PBEsol predicts that Co3Nb2Ru (space group No. 194) has an elastic modulus C13 of 183.4 GPa, an elastic modulus C33 of 403.6 GPa, an elastic modulus C44 of 79.38 GPa, a maximum local spin moment of 0.329 μB, a Voigt-Reuss-Hill Poisson ratio ν_VRH of 0.330 and a longitudinal acoustic velocity (polycrystalline average) of 6.345 km s⁻¹.

PBEsol predicts that AgCl3Na2 (space group No. 139) has an elastic modulus C13 of 20.92 GPa, an elastic modulus C33 of 64.72 GPa, an elastic modulus C44 of 10.13 GPa, a Voigt-Reuss-Hill Poisson ratio ν_VRH of 0.327, a longitudinal acoustic velocity (polycrystalline average) of 3.951 km s⁻¹ and a transverse sound velocity v_t of the polycrystalline aggregate of 2.005 km s⁻¹.

PBEsol gives BaFeMoP2 (space group No. 119) an elastic modulus C13 of 66.43 GPa, an elastic modulus C33 of 107.9 GPa, an elastic modulus C44 of 44.08 GPa, a maximum local spin moment of 1.835 μB, a Voigt-Reuss-Hill Poisson ratio ν_VRH of 0.305 and a longitudinal acoustic velocity (polycrystalline average) of 4.842 km s⁻¹.

r²SCAN gives Fe2MoPt3 (space group No. 123) an elastic modulus C13 of 168.8 GPa, an elastic modulus C33 of 359.3 GPa, an elastic modulus C44 of 123.7 GPa, a maximum local spin moment of 3.289 μB, a Voigt-Reuss-Hill Poisson ratio ν_VRH of 0.289 and a longitudinal acoustic velocity (polycrystalline average) of 5.081 km s⁻¹.

PBEsol predicts that TiSiC2 (space group P-4m2) has an elastic modulus C13 of 138.7 GPa, an elastic modulus C33 of 301.3 GPa, an elastic modulus C44 of 47.24 GPa and a Voigt-Reuss-Hill Poisson ratio ν_VRH of 0.363.

PBEsol gives Co11Pd3 (space group P3m1) an elastic modulus C13 of 133.9 GPa, an elastic modulus C33 of 410.2 GPa, an elastic modulus C44 of 85.35 GPa, a maximum local spin moment of 1.783 μB and a Voigt-Reuss-Hill Poisson ratio ν_VRH of 0.308.

PBEsol predicts that InSbO3 (space group R3m) has an elastic modulus C13 of 39.40 GPa, an elastic modulus C33 of 93.11 GPa, an elastic modulus C44 of 16.36 GPa, a Voigt-Reuss-Hill Poisson ratio ν_VRH of 0.359, a longitudinal acoustic velocity (polycrystalline average) of 4.311 km s⁻¹ and a transverse sound velocity v_t of the polycrystalline aggregate of 2.021 km s⁻¹.

PBEsol predicts that Cd3Te7Zn4 (space group No. 160) has an elastic modulus C13 of 29.24 GPa, an elastic modulus C33 of 83.48 GPa, an elastic modulus C44 of 16.00 GPa and a Voigt-Reuss-Hill Poisson ratio ν_VRH of 0.321.

PBEsol gives Co4Ga3Ta (space group No. 139) an elastic modulus C13 of 171.4 GPa, an elastic modulus C33 of 289.0 GPa, an elastic modulus C44 of 118.5 GPa, a maximum local spin moment of 0.611 μB, a Voigt-Reuss-Hill Poisson ratio ν_VRH of 0.312 and a longitudinal acoustic velocity (polycrystalline average) of 5.546 km s⁻¹.

PBEsol predicts that BeCd3Mg2Te6 (space group No. 156) has an elastic modulus C13 of 29.17 GPa, an elastic modulus C33 of 74.57 GPa, an elastic modulus C44 of 12.04 GPa and a Voigt-Reuss-Hill Poisson ratio ν_VRH of 0.349.

PBEsol gives FeMo4Nb5 (space group No. 123) an elastic modulus C13 of 144.7 GPa, an elastic modulus C33 of 392.7 GPa, an elastic modulus C44 of 56.86 GPa, a maximum local spin moment of 1.039 μB, a Voigt-Reuss-Hill Poisson ratio ν_VRH of 0.341 and a longitudinal acoustic velocity (polycrystalline average) of 5.950 km s⁻¹.

PBEsol predicts that Co4NiCu2 (space group R-3m) has an elastic modulus C13 of 116.1 GPa, an elastic modulus C33 of 399.0 GPa, an elastic modulus C44 of 78.28 GPa, a maximum local spin moment of 1.650 μB, a Voigt-Reuss-Hill Poisson ratio ν_VRH of 0.306 and a longitudinal acoustic velocity (polycrystalline average) of 6.083 km s⁻¹.

PBEsol gives AlFe6GaSi4 (space group No. 191) an elastic modulus C13 of 92.30 GPa, an elastic modulus C33 of 338.6 GPa, an elastic modulus C44 of 92.52 GPa, a maximum phonon frequency at Γ (simulation cell) of 487.1 1/cm, a maximum local spin moment of 1.440 μB and a spin-orbit-induced magnetic anisotropy energy (positive for an easy axis) of 0.102 meV atom⁻¹.

PBEsol gives CsI6In2La (space group No. 146) an elastic modulus C13 of 8.11 GPa, an elastic modulus C33 of 10.81 GPa, an elastic modulus C44 of 3.89 GPa and a Voigt-Reuss-Hill Poisson ratio ν_VRH of 0.419.

PBEsol predicts that BeZn3S4 (space group I-42m) has an elastic modulus C13 of 65.87 GPa, an elastic modulus C33 of 116.8 GPa, an elastic modulus C44 of 54.78 GPa, a Voigt-Reuss-Hill Poisson ratio ν_VRH of 0.290, a longitudinal acoustic velocity (polycrystalline average) of 5.946 km s⁻¹ and a transverse sound velocity v_t of the polycrystalline aggregate of 3.235 km s⁻¹.

PBEsol gives La2MnAuN (space group P4/mmm) an elastic modulus C13 of 54.12 GPa, an elastic modulus C33 of 290.3 GPa, an elastic modulus C44 of 27.33 GPa, a maximum local spin moment of 0.585 μB and a Voigt-Reuss-Hill Poisson ratio ν_VRH of 0.325.